DFT results

* NbN in Fm-3m: PBEsol formation enthalpy -1.18 eV atom⁻¹ [experimental value: NbN (phase not stated): formation enthalpy -56.2 kcal/mol (298 K)]
* beta-lead difluoride: BEEF-vdW longitudinal wave velocity v_l 3.50 km/s, shear-wave speed 1.73 km/s, Debye temperature 218 K [experimental value: longitudinal speed of sound 3.407 km/s (fluorite, single crystal, 298 K, Hill average of single-crystal constants, resonance), transverse speed of sound 1.717 km/s (fluorite, 300 K, Hill average of single-crystal elastic constants, ultrasonic pulse), Debye temperature 225 K (cubic, single crystal)]